Calculated properties

B3 aluminum phosphide, oxygen atom occupying a phosphorus lattice site, q = +1, O displaced from the lattice site after relaxation; DFT-PBEsol; on-site IFC of O (softest axis) 5.1 eV/Å²; middle eigenvalue of the on-site force-constant matrix of O 10.9 eV/Å²; maximum principal value of the onsite force-constant tensor Φii of the oxygen atom 10.9 eV/Å²
beta-Si3N4 in P63/m, interstitial O, neutral; DFT-HSE06; on-site IFC of O (softest axis) 5.8 eV/Å²; middle eigenvalue of the on-site force-constant matrix of O 14.2 eV/Å²; maximum principal value of the onsite force-constant tensor Φii of the oxygen atom 28.0 eV/Å²
wurtzite aluminum nitride, oxygen atom occupying a nitrogen lattice site, in the q = +1 charge state; DFT-HSE06; on-site IFC of O (softest axis) 12.8 eV/Å²; middle eigenvalue of the on-site force-constant matrix of O 13.1 eV/Å²; maximum principal value of the onsite force-constant tensor Φii of the oxygen atom 13.1 eV/Å²
zinc-blende boron nitride, oxygen atom occupying a nitrogen lattice site, in the q = +1 charge state; DFT-r2SCAN; diagonal element of the isotropic on-site force-constant matrix of O 22.7 eV/Å²
3C-gallium phosphide, oxygen atom occupying a phosphorus lattice site, in the q = +1 charge state; DFT-PBEsol (remark: rough, as an atom is too loosely held to be harmonic); on-site IFC of O (softest axis) 3.6 eV/Å²; middle eigenvalue of the on-site force-constant matrix of O 9.9 eV/Å²; maximum principal value of the onsite force-constant tensor Φii of the oxygen atom 9.9 eV/Å²
c-silicon, substitutional oxygen dopant, charge state 0, optimized geometry with off-center O, similar to an interstitial-vacancy complex; DFT-PBEsol (remark: from a small supercell, whose images affect the defect strongly); on-site IFC of O (softest axis) 2.1 eV/Å²; middle eigenvalue of the on-site force-constant matrix of O 4.2 eV/Å²; maximum principal value of the onsite force-constant tensor Φii of the oxygen atom 31.9 eV/Å²
cubic BAs in F-43m, O on As's site, charge +1, O relaxed off the site; DFT-PBEsol (remark: from a small supercell, whose images affect the defect strongly); on-site IFC of O (softest axis) 5.2 eV/Å²; middle eigenvalue of the on-site force-constant matrix of O 9.7 eV/Å²; maximum principal value of the onsite force-constant tensor Φii of the oxygen atom 27.6 eV/Å²
wurtzite gallium nitride, interstitial oxygen atom, electrically neutral; DFT-PBEsol (remark: rough, as an atom is too loosely held to be harmonic); on-site IFC of O (softest axis) 2.0 eV/Å²; middle eigenvalue of the on-site force-constant matrix of O 17.0 eV/Å²; maximum principal value of the onsite force-constant tensor Φii of the oxygen atom 39.2 eV/Å²